The reaction MoOF3* + H2 → MoHOF2* + HF on amorphous TiO2 with 4.1 OH per nm² plus the O-MoOF3* groups left by O-H* + MoOF4 → O-MoOF3* + HF (A = 1.46 nm² per cell) was studied in r2SCAN+rVV10 (remark: one patch of a glass that a learned potential made), where its length of the new Mo-H bond in the product equals 1.71 angstrom. The etch step (*N)2(*NH)SiH + H2O(g) → (*N)2SiH(OH)···*NH2 (H2O adding across the Si-N back bond (to *NH)) on β-Si3N4(0001) with surface group densities of 6.0 nm⁻² for NH2 and 6.0 nm⁻² for NH (simulation cell of 1.50 nm²) was studied in r2SCAN+rVV10 (remark: charges from the smooth valence density), where its atoms-in-molecules charge on the reacting silicon atom in the transition structure equals 3.01 e, its atoms-in-molecules charge on the reacting nitrogen atom in the transition structure equals -1.91 e, its atoms-in-molecules charge on the reacting oxygen atom in the transition structure equals -1.39 e and its atoms-in-molecules charge on the reacting hydrogen atom in the transition structure equals 0.57 e. A Zn atom (bonded to 4 O; 3.76 Å from the defect) at an O vacancy holding two H (charge +2; as one H on metal and a hydroxyl; the missing O was bonded to 1 In, 1 Ga and 2 Zn; nearest metals Ga at 1.9 Å, Zn at 2.0 Å, Zn at 2.2 Å, In at 3.1 Å and Ga at 3.5 Å) in amorphous multicomponent oxide with In, Ga and Zn cations in a mole ratio of 1:3:6 was studied in LAK on r2SCAN geometries (remark: such values missed their lab check; a learned potential made the glass), where its ⁶⁷Zn quadrupole coupling constant (C_Q) equals -17.3 MHz. Within optB88-vdW//rev-vdW-DF2, the decomposition of surface-bound CH3CO to surface-bound CH3C and oxygen adatom on Pt(111) (remark: not checked against measurements) is found to have a reaction energy E_rxn, non-interacting separate adsorbates of 0.39 eV. The reaction Cl* + H* → HCl(g) (recombinative desorption) at neighbouring atoms of two dimers in one row (Si-Cl and Si-H) on otherwise clean Si0.25Ge0.75(001)-2×1, strained to the lattice of Si (−3.0%) (2.36 nm² cell) was studied in transition-state theory on rev-vdW-DF2//r2SCAN+rVV10 (remark: r2SCAN+rVV10 missed its lab check on barriers; a state with two lone dangling bonds may have a lower, spin-polarized form; one random arrangement of the alloy; the products lie above the transition state; the saddle may be that of another motion), where its log10 of the rate constant in s⁻¹ at 300 °C equals -3.9, its log10 of the rate constant in s⁻¹ at 400 °C equals -1.2 and its log10 of the rate constant in s⁻¹ at 500 °C equals 0.9. (Ti, C)-codoped rock-salt Al0.67Sc0.33N with 4.17% of the cations replaced by Ti and 4.17% of the anions by C (fully relaxed, single Al30Sc16Ti2C2N46 SQS) was studied in r2SCAN (remark: the same calculation in r2SCAN+rVV10 missed its lab check), where its energy relative to the wurtzite phase equals 138.0 meV per formula unit. an adatom of Ti on free-standing monolayer h-BN was studied in dielectric-dependent range-separated hybrid r2SCAN (remark: the electrons may not be bound; such values missed their lab check), where its acceptor level (0/-1) above Ev equals 7.30 eV and its ε(0/-1) vs. vacuum equals -0.55 eV. regular Al-O bonding site near the all-amorphous interface of Al2O3 on InGaZn4O7 (0.9 Å into the amorphous Al2O3 from interface 1, total charge 0, reaction: Al-O + H2 → Al-H + H-O) was studied in HSE06 (remark: one path at one site in one model; not checked against measurements), where its reverse barrier equals 0.45 eV. The jump of one solute Mn atom into a neighboring Ir vacancy in Ir (Fm-3m, no. 225) (hop length 2.72 Å, hop vector (0, 0.5, 0.5) in units of the lattice vectors a, b, c) was studied in r2SCAN + a wind-force scattering model (remark: this method missed its lab check; its sign is often wrong in transition metals), where its wind effective valence times resistivity, K, with the current parallel to the atomic jump (negative sign for a wind force along the electron flow) equals 25 micro-ohm cm. An In atom (neighbours O at 2.05, 2.16, 2.20, 2.21, 2.28 and 2.30 Å; nearest metal Zn at 2.73 Å; 4.7 Å from the defect) at an O vacancy (charge +1; the missing O was bonded to 1 In, 1 Ga and 2 Zn; nearest metals Ga at 1.7 Å, In at 2.4 Å, Zn at 2.4 Å, Zn at 2.9 Å and Zn at 3.4 Å) in amorphous phase of InGaZnO4 (270 K/ps quench) was studied in HSE06 on r2SCAN geometries (remark: a learned potential made the glass; the structure isn't a minimum in HSE06; this form is never the stable one in HSE06), where its integrated s spin density within the atom's PAW sphere equals 0.001 electrons, its p-projected spin density integrated over the atomic PAW sphere equals 0.001 electrons and its d spin density integrated over the atom's PAW sphere equals 0.001 electrons. fcc Al(111) leads across roughly 10 Å of liquid-quenched TaN (minimum-energy sample among 3 small ones, layers listed bottom up, close-packed directions aligned, leads in twin orientation) was studied in PBEsol (remark: the same calculation in r2SCAN missed its lab check; a learned potential made the glass; the film is partly ordered), where its W_sep (rigid) at the weakest rigid cut equals 1.84 J m-2, its rigid-cut work of separation, lower Al/TaN equals 4.33 J m-2 and its W_sep (rigid), TaN to upper Al equals 5.62 J m-2. H-covered Ni(100) at a coverage of 12.5 H atoms/nm², starting from the clean surface (surface area of 0.96 nm² per cell) was studied in RPBE//r2SCAN+rVV10 (remark: its electronic state is in doubt; r2SCAN+rVV10 missed its lab check on level shifts), where its Φ equals 4.87 eV and its ΔWF vs. unmodified surface equals 0.09 eV.